compound	space group	system	method	remark	result
In-Ga-Zn oxide (amorphous, 3:1:1 metal atomic ratio)	-	Ga atom (bonded to 4 O; 3.85 Å from the defect) at an O vacancy with one H 2.2 Å away (charge -1; as H on metal; the missing O was bonded to 4 In; the metals nearest to the vacant site are In at 1.8 Å, In at 2.0 Å, In at 2.4 Å, In at 2.6 Å and In at 3.7 Å)	HSE06 on r2SCAN geometries	such values missed their lab check; a learned potential made the glass; it may ionize in a larger cell; metals trap two of the electrons, and in HSE06 such forms are almost never as stable as charge +1	⁷¹Ga quadrupolar coupling constant C_Q 23.7 MHz
Zr→Ru substitution (Zr in place of Ru) at the Σ3 (111)[1-10] symmetric tilt GB in CsCl-structure RuAl	-	one solute per 0.62 nm² of boundary area	RPBE	not checked against measurements	impurity segregation energy at the most favourable site with respect to a substitutional lattice site in bulk RuAl (negative = exothermic) -0.26 eV
*CH3CH2OH → *CH3CH2O + *H on PF3*-precovered Rh(111), 3.0 PF3* nm⁻²	-	supercell area of 1.01 nm²	harmonic transition-state theory on optB88-vdW//rev-vdW-DF2	the same calculation in rev-vdW-DF2 missed its lab check on clean surfaces' barriers	log10(k1/s⁻¹), forward step, T = 200 °C 5.9; log10(k1/s⁻¹), forward step, T = 300 °C 7.2; log10(k1/s⁻¹), forward step, T = 400 °C 8.1; log10 of the reverse rate constant in s⁻¹ at 300 °C, per site at unit coverages 5.4
a-In-Ga-O (cation ratio In:Ga = 3:1)	-	O atom (neighbours Ga at 1.89 Å (which has 4 O), Ga at 1.97 Å (4 O), In at 2.23 Å (6 O), In at 2.43 Å (5 O); 3.97 Å from the defect) at an O vacancy (charge +2; the missing O was bonded to 2 In and 2 Ga; nearest metals Ga at 2.0 Å, Ga at 2.1 Å, In at 2.6 Å, In at 2.7 Å and In at 3.6 Å)	r2SCAN with half a core hole	such values missed their lab check; a learned potential made the glass	O K-edge XAS onset shift vs. the same atom in the defect-free structure 0.22 eV; ΔE_centroid (O K-edge XAS, relative to the same atom without the defect) -0.16 eV
adsorbed Al(acac)(CH3)2 on molybdenum (111)	-	acac: acetylacetonate	optB88-vdW//rev-vdW-DF2	the same calculation in rev-vdW-DF2 missed its lab check	ΔEf [Al(s), CH4(g), H2O(g), H2(g) reference] 1.07 eV
α-cristobalite SiO2(101) at a hydroxyl coverage of 4.9 nm⁻² (one OH per silanol Si)	-	reaction Zn-O-H* + ZnEt2 → Zn-O-ZnEt* + C2H6 (next cycle's ligand exchange; following O-H* + ZnMe2 → O-ZnMe* + CH4 and then O-ZnMe* + H2O → O-Zn(OH)* + CH4; the grafted Zn is bonded to one O and one OH of the surface), cell area 1.63 nm²	transition-state theory on RPBE//r2SCAN+rVV10	r2SCAN+rVV10 missed its lab check on barriers; a barrierless path may exist; the reference surface relaxed to a lower form	log10 of the reaction rate per free site (s⁻¹) from the gas phase at 1 Torr and 100 °C -17.5; log10 of the reaction rate per free site (s⁻¹) from the gas phase at 1 Torr and 200 °C -13.6; log10 of the reaction rate per free site (s⁻¹) from the gas phase at 1 Torr and 300 °C -11.1; log10 of the reaction rate per free site (s⁻¹) from the gas phase at 1 Torr and 400 °C -9.3
Ta-substituted 2H-MoTe2 (P63/mmc, 2% of Mo replaced, N_Ta = 2.6×10²⁰ cm⁻³)	-	layered bulk, neutral dopants in a periodic supercell, undoped r2SCAN+rVV10 lattice parameters, without SOC	LAK on r2SCAN+rVV10 geometries	the same calculation in HSE06 missed its lab check; the sampled k-points may miss some valleys	hole Drude effective mass 1.21 m_0; unscreened Drude plasma energy 0.544 eV
InMe3 adsorbed on bare amorphous Al2O3	-	molecular adsorbate, areal density 0.90 nm⁻²	rev-vdW-DF2//r2SCAN+rVV10	not checked against measurements; partly dissociated, with a bond stretched by over 18%; one small patch, and a learned potential made the glass; at best metastable, as a reacted form is lower in r2SCAN+rVV10	adsorption energy (negative if bound) -1.61 eV
cubic Y2O3	Ia-3	Ge on Y's site next to interstitial O, charge 0, spin 1/2, on the Y site with 6 O at a mean 2.28 Å, about C1 symmetry, nucleus: O with 1 Ge at 1.75 Å and 3 Y at 2.43 to 3.03 Å, 2.19 Å from the atom with the most spin	DD-PBE0 on HSE06 geometries	this charge is never the stable one	¹⁷O Fermi contact term -111 MHz; ¹⁷O dipolar hyperfine coupling T (A∥ = a_iso + 2T) -21.9 MHz; ¹⁷O quadrupolar coupling constant CQ -6.80 MHz; Voronoi spin population of the atom 0.133 electrons
amorphous phase of GeSe2	-	reaction Ge-Se + H2O → Ge-OH + H-Se of one molecule with one Ge-Se bond, for one 2.41 Å Ge–Se bond chosen for its low-energy transition state, attacked Ge coordinated by 4 Se, leaving Se by 2 Ge, Ge–Se–Ge angle 108°	r2SCAN+rVV10	barely checked against measurements; a learned potential made the glass; probably about 0.2 eV too low, to judge by coupled cluster on molecules; the highest of 2 saddles	TS energy (relative to the isolated molecule and bare glass) 0.22 eV; activation energy relative to the molecule's lowest-energy state next to the bond 0.68 eV
HZO (HfZrO4)	Pc, no. 7	tungsten–oxygen complex (W_{Hf}–O_{i}), polar orthorhombic phase, Hf and Zr in alternate (001) planes, charge -2, spin 1, about C1 symmetry, nucleus: Zr with 8 O at 2.06 to 2.87 Å, 3.51 Å from the atom with the most spin	DD-PBE0 on HSE06 geometries	-	Voronoi spin population of the atom 0.004 electrons
In-Ga-Zn oxide (amorphous, 1:4:1 metal atomic ratio)	-	O atom (bonded to 1 In, 1 Ga and 1 Zn; 2.68 Å from the defect) at an O vacancy holding one H (charge +1; as H on metal; the missing O was bonded to 1 In, 1 Ga and 2 Zn; nearest metals Zn at 1.9 Å, Zn at 1.9 Å, In at 2.2 Å, Ga at 2.5 Å and Ga at 3.6 Å)	DFT-r2SCAN	such values missed their lab check; a learned potential made the glass	C_Q(¹⁷O) 4.28 MHz; η (EFG) 0.74
H-covered C(110) diamond	-	reaction SiH3(g) + H* → SiH4(g) (abstraction by a radical) at a surface C atom, 1.07 nm² supercell	rev-vdW-DF2//r2SCAN+rVV10	r2SCAN+rVV10 missed its lab check on barriers	transition-state energy relative to the adsorbed state 0.47 eV; ΔETS with reactants at infinite separation as reference 0.24 eV; Ea,rev (from adsorbed products) 0.26 eV; overall kinetic barrier for reaction and desorption (largest cumulative climb between any state and a later one) 0.47 eV
Si0.5Ge0.5(100)-(2×1), with one H on each dimer atom	-	etch step H2O2(g) → H2O (near the surface, with no covalent bond to it) + O (on the site's neighbour Si and a further Si), with the surface's Si-Si parted (the first reaction of H2O2 near the Ge-Si back bond of (*Ge)(*Si)(*SiH)GeH), near the site: one Si that starts bonded to Si at 2.34, Si at 2.36, Si at 2.39 and Ge at 2.40 Å, 1.22 nm² cell	rev-vdW-DF2//r2SCAN+rVV10	not checked against measurements; one random arrangement of the alloy	ΔE_ads prior to reaction (< 0 when bound) -0.28 eV; reaction energy ΔEr (product relative to isolated reactants) -4.59 eV
the aqueous cleavage of the Ge-N bond of GeF3-NHGe(OH)3 (a cluster model of the oxidised surface of a nitride of Ge) by H3PO4	-	3 further explicit waters, etchant at 1 mol/L, associative path	ωB97M-V/SMD//B3LYP-D4	this method missed its lab check; no saddle was found, so a constrained structure stands in for it	Gibbs energy of activation for TS1 measured from the separated reactants (Ge-O formation and H transfer, 25 °C) 23.0 kJ/mol
amorphous HfO2 with 6.7 F per nm²	-	ligand transfer F* + Sn(acac)2 → acac* + SnF(acac), which hands acac to a top Hf atom (originally bonded to 5 F and 1 O), 1.19 nm² cell	rev-vdW-DF2//r2SCAN+rVV10	not checked against measurements; one patch of a glass that a learned potential made; the surface is metastable, as it has a lower form	energy of the most stable bound state found, relative to the separated reactants -2.16 eV; ΔE_rxn from the most strongly bound state found to the separated products 1.57 eV
reaction Cu(hfac)(cod)* → Cu(cod)* + hfac* on Al-terminated θ-CuAl2(001) precovered with 3.8 C2H5 per nm²	-	1.83 nm² cell, cod: 1,5-cyclooctadiene, hfac: hexafluoroacetylacetonate	harmonic transition-state theory on RPBE//rev-vdW-DF2	the layer rearranges into a higher form than its reference, and a lower one may exist; may be too fast, as any rise to the separated fragments isn't counted	log10 of the reactive sticking probability at 300 °C, assuming no blocking by the layer -18.9
migration of nitrogen in the plane of the coincidence interface between Ir(111) and the Ti-terminated (111) face of TiN	-	16:13 lattice match, 13.9° rotation, strains of 0.8% and 0.8% in TiN	DFT-PBEsol	the same calculation in r2SCAN missed its lab check; an idealized interface	segregation energy referenced to the solute's lowest-energy site in bulk Ir (negative values favor segregation) -2.82 eV
reaction [ZnI(H2O)5]⁺ + I⁻ ⇌ [ZnI2(H2O)2] + 3 H2O in aqueous solution	-	-	LC-ωPBE-D3(BJ)/SMD//B3LYP-D4 with no outer waters	the same calculation in ωB97M-V/SMD missed its lab check; the method's mean absolute error on like measurements is 10.4 log units	decadic logarithm of the complexation constant at 25 °C 9.2
reaction Ir(MeCp)(chd)* → Ir(cyclo[C(CH2)CHCHCHCH])(chd)* + H* on Ir(211) precovered with 7.7 NH per nm²	-	1.82 nm² cell, chd: 1,3-cyclohexadiene	optB88-vdW//rev-vdW-DF2	the same calculation in rev-vdW-DF2 missed its lab check on clean surfaces' barriers; an adsorbate's ring lies on the surface, and has nearly left its metal	activation energy from the adsorbed reactant 1.06 eV
germanium (Ge)	-	silicon–hydrogen complex (Si_{Ge}–H_{i}), most favourable atomic arrangement for each defect charge	DFT-r2SCAN	-	relaxation volume in charge state +1 with the Fermi level at the valence band maximum 9.6 Å^3; relaxation volume ΔV_rel of the +1 charge state, Fermi energy at the conduction band edge 17.1 Å^3; linear strain dependence of the formation energy under in-plane biaxial tension on (001), defect charge +1, Fermi level pinned at the valence band edge -56 meV/%; lowest slope of formation energy vs. tensile strain among defect orientations, uniaxial stress along [110], charge +1, Fermi level at the valence band maximum -43 meV/%; maximum strain derivative of the defect formation energy over orientations, uniaxial tension along [110], charge state +1, Fermi level at the VBM -12 meV/%
a-InGaZnO4 with 6.9 surface OH sites per nm²	-	band of the O-H stretch of hydrogen-bonded OH bonded to Ga and In (the higher in wavenumber of 2 such; one mode per cell) at the reacting site before the step O-SiH2(NEt2)* + H2O → O-SiH2(OH)* + HNEt2 (earlier: SiH2(NEt2)2 binds at O-H and loses NEt2 as HNEt2), 1.2 nm² surface cell	rev-vdW-DF2	such values missed their lab check in r2SCAN+rVV10; one small patch, and a learned potential made the glass	harmonic frequency 3257 cm⁻¹
the aqueous cleavage of the Si-N bond of SiH(OH)2-NHSiH3 (a cluster model of silicon nitride) by HO2⁻ (keeping its O-O bond)	-	3 further explicit waters, etchant at 1 mol/L, associative path	LC-ωPBE-D3(BJ)/SMD//B3LYP-D4	this method missed its lab check; ωB97M-V's Si-N barriers are far below those from measured etch rates	largest free energy barrier at 25 °C measured from the reactants or any preceding minimum 34.7 kJ/mol; log10(k_Eyring/s⁻¹) per bond at 25 °C with 1 mol/L etchant 6.7
zinc selenide (ZnSe)	-	gallium at the zinc position (Ga_{Zn}), charge state +1, free-carrier scattering neglected, defect concentration 1 × 10²⁰ cm⁻³, T = 300 K, RTA	r2SCAN + T-matrix and Boltzmann transport	this method missed its lab check on dopants that give free carriers; the defect's scattering is probably a little low	upper cutoff frequency for 50% of the cumulative phonon thermal conductivity 1.4 THz; phonon mean free path (MFP) at which cumulative κ reaches 50% of the total 120 nm